DFT results

At the r2SCAN+rVV10 level, a lone Mo adatom on the Al-alloyed Ta(110) surface, with Al in 25% of top-layer sites (remark: the added element's arrangement is assumed) shows a distance to the nearest Ta atom (at its lowest site) of 2.43 Å, a height above the clean surface's outermost atom (at its lowest site) of 1.35 Å, a Bader charge (at its lowest site) of -1.05 e and a magnitude of its Hirshfeld spin moment (at its lowest site) of 0.00 μB.

According to rev-vdW-DF2, an isolated Cr adatom on clean Ta-terminated θ-TaN(0001) has a distance to the nearest Ta atom (at its lowest site) of 2.70 Å, a height above the clean surface's outermost atom (at its lowest site) of 2.09 Å, a Bader charge (at its lowest site) of 0.01 e and a magnitude of its Hirshfeld spin moment (at its lowest site) of 3.69 μB.

According to r2SCAN+rVV10, an isolated Cu adatom on 2 ML of pseudomorphic Ta on W(110) (remark: the added element's arrangement is assumed) has a distance to the nearest Ta atom (at its lowest site) of 2.56 Å, a height above the clean surface's outermost atom (at its lowest site) of 1.96 Å, a Bader charge (at its lowest site) of -0.40 e and a magnitude of its Hirshfeld spin moment (at its lowest site) of 0.00 μB.